Computed values

Task: estimate the r2SCAN+rVV10 result for Al1 Be1 Te2 Zr2 (#38).
Answer: formation energy -0.7 eV/atom

Q: What does r2SCAN meta-GGA give for B1 C3 Ta4 (#63)?
A: The formation energy is -0.7 eV/atom.

Q: What does r2SCAN+rVV10 give for Mg2 Sn1 Te4 (#82)?
A: The shear modulus is 14 GPa and the Young's modulus is 35 GPa.

Task: estimate the r2SCAN meta-GGA result for Cu1 N21 Ti27 (#8).
Answer: density 5.25 g/cm³, cohesive energy 6.41 eV/atom and states at Fermi level 0.476 per eV per atom